Simulation summary

Q: What does ωB97M-V/SMD//B3LYP-D4 with no outer waters give for [Ni(C2H8N2)(OH)(H2O)3]⁺(aq) (octahedral, triplet, ligand bound by 2 amine N; ligand, in any protonation state: ethylenediamine)?
A: The E(HOMO) is -9.390 eV, the lowest unoccupied MO energy (orbital may be spatially diffuse) is 0.641 eV, the implicit-solvent free energy of solvation is -304.7 kJ mol⁻¹ and the dipole moment μ about the centre of mass is 6.99 D.

Q: What does ωB97M-V/SMD//B3LYP-D4 with no outer waters give for the [PbCl2(OH)]⁻ anion in water (trigonal pyramidal, S = 0)?
A: The E(HOMO) is -9.031 eV, the lowest unoccupied MO energy (orbital may be spatially diffuse) is 0.820 eV, the implicit-solvent free energy of solvation is -256.5 kJ mol⁻¹ and the dipole moment μ about the centre of mass is 9.46 D.

Task: estimate the ωB97M-V/SMD//B3LYP-D4 with no outer waters result for aqueous-phase [Ce(C2H6O7P2)(H2O)7]2+ (tricapped trigonal prismatic, singlet, ligand bound by 2 phosphoryl O, protonated at alcohol O and phosphoryl O ×2; ligand, in any protonation state: 1-hydroxyethane-1,1-diphosphonate).
Answer: E(HOMO) -10.252 eV, lowest unoccupied MO energy (orbital may be spatially diffuse) -2.767 eV, implicit-solvent free energy of solvation -1055.6 kJ mol⁻¹ and dipole moment μ about the centre of mass 31.36 D

Q: What does ωB97M-V/SMD//B3LYP-D4 with no outer waters give for [IrCl3(H2O)3]⁺(aq) (octahedral, S = 1/2)?
A: The E(HOMO) is -10.285 eV, the lowest unoccupied MO energy (orbital may be spatially diffuse) is -3.486 eV, the implicit-solvent free energy of solvation is -391.3 kJ mol⁻¹ and the dipole moment μ about the centre of mass is 16.94 D.

Task: estimate the ωB97M-V/SMD//B3LYP-D4 with no outer waters result for the [Si(C4H4O6)(OH)3]⁻ anion in water (trigonal bipyramidal, singlet, ligand bound by 1 alcohol O and 1 carboxyl O, protonated at alcohol O and carboxyl O; ligand, in any protonation state: L-tartrate).
Answer: E(HOMO) -10.088 eV, lowest unoccupied MO energy (orbital may be spatially diffuse) 0.726 eV, implicit-solvent free energy of solvation -274.4 kJ mol⁻¹ and dipole moment μ about the centre of mass 5.18 D

Q: What does ωB97M-V/SMD//B3LYP-D4 with no outer waters give for the [Zr(H3SiO4)(OH)4(H2O)]⁻ anion in water (distorted octahedral, singlet, ligand bound by 1 O, protonated at O ×3; ligand, in any protonation state: silicate)?
A: The E(HOMO) is -10.257 eV, the lowest unoccupied MO energy (orbital may be spatially diffuse) is 0.606 eV, the implicit-solvent free energy of solvation is -371.0 kJ mol⁻¹ and the dipole moment μ about the centre of mass is 10.59 D.

Task: estimate the ωB97M-V/SMD//B3LYP-D4 with no outer waters result for the aqueous [Sn(C5H7O2)(OH)3(H2O)] complex (distorted octahedral, singlet, ligand bound by 2 carbonyl O; ligand, in any protonation state: acetylacetonate).
Answer: E(HOMO) -9.286 eV, lowest unoccupied MO energy (orbital may be spatially diffuse) 0.316 eV, implicit-solvent free energy of solvation -126.0 kJ mol⁻¹ and dipole moment 10.04 D

Q: What does ωB97M-V/SMD//B3LYP-D4 with no outer waters give for the aqueous [TaF(OH)4(H2O)] complex (octahedral, S = 0)?
A: The E(HOMO) is -11.158 eV, the lowest unoccupied MO energy (orbital may be spatially diffuse) is 0.691 eV, the implicit-solvent free energy of solvation is -158.7 kJ mol⁻¹ and the dipole moment is 10.63 D.

Task: estimate the ωB97M-V/SMD//B3LYP-D4 with no outer waters result for aqueous [Sb(C6H4O2)(OH)2]⁻ (seesaw, singlet, ligand bound by 2 phenolic O; ligand, in any protonation state: catecholate).
Answer: E(HOMO) -7.450 eV, lowest unoccupied MO energy (orbital may be spatially diffuse) 1.049 eV, implicit-solvent free energy of solvation -241.9 kJ mol⁻¹ and dipole moment μ about the centre of mass 3.12 D

Q: What does ωB97M-V/SMD//B3LYP-D4 with no outer waters give for [Ni(C3H6NO3)(H2O)4]⁺(aq) (octahedral, triplet, ligand bound by 1 amine N and 1 carboxyl O, protonated at alcohol O; ligand, in any protonation state: L-serinate)?
A: The E(HOMO) is -9.682 eV, the lowest unoccupied MO energy (orbital may be spatially diffuse) is 0.540 eV, the implicit-solvent free energy of solvation is -401.0 kJ mol⁻¹ and the dipole moment μ about the centre of mass is 16.92 D.

Task: estimate the ωB97M-V/SMD//B3LYP-D4 with no outer waters result for aqueous [Co(NH3)6]²⁺ (octahedral, quartet).
Answer: E(HOMO) -9.074 eV, lowest unoccupied MO energy (orbital may be spatially diffuse) 0.779 eV, implicit-solvent free energy of solvation -777.0 kJ mol⁻¹ and dipole moment μ about the centre of mass 0.04 D

Task: estimate the ωB97M-V/SMD//B3LYP-D4 with no outer waters result for the [MnF2(OH)(H2O)]⁻ anion in water (distorted tetrahedral, sextet).
Answer: E(HOMO) -8.645 eV, lowest unoccupied MO energy (orbital may be spatially diffuse) 0.706 eV, implicit-solvent free energy of solvation -338.7 kJ mol⁻¹ and dipole moment μ about the centre of mass 8.69 D

Task: estimate the ωB97M-V/SMD//B3LYP-D4 with no outer waters result for the [PbCl3]⁻ anion in water (trigonal pyramidal, S = 0).
Answer: E(HOMO) -9.040 eV, lowest unoccupied MO energy (orbital may be spatially diffuse) 0.753 eV, implicit-solvent free energy of solvation -237.1 kJ mol⁻¹ and dipole moment μ about the centre of mass 11.16 D

Task: estimate the ωB97M-V/SMD//B3LYP-D4 with no outer waters result for the complex ion [Ir(NH3)4(H2O)2]⁴⁺ dissolved in water (octahedral, S = 1/2).
Answer: E(HOMO) -12.733 eV, lowest unoccupied MO energy (orbital may be spatially diffuse) -4.120 eV, implicit-solvent free energy of solvation -3307.2 kJ mol⁻¹ and dipole moment μ about the centre of mass 1.91 D

Q: What does ωB97M-V/SMD//B3LYP-D4 with no outer waters give for the aqueous [ReO2F3(H2O)] complex (distorted octahedral singlet complex)?
A: The E(HOMO) is -12.415 eV, the lowest unoccupied MO energy (orbital may be spatially diffuse) is -1.734 eV, the implicit-solvent free energy of solvation is -63.1 kJ mol⁻¹ and the dipole moment is 5.80 D.

Task: estimate the ωB97M-V/SMD//B3LYP-D4 with no outer waters result for the aqueous [Zr(C5H7O2)(OH)3(H2O)] complex (distorted octahedral, singlet, ligand bound by 2 carbonyl O; ligand, in any protonation state: acetylacetonate).
Answer: E(HOMO) -9.061 eV, lowest unoccupied MO energy (orbital may be spatially diffuse) 0.421 eV, implicit-solvent free energy of solvation -130.0 kJ mol⁻¹ and dipole moment 12.25 D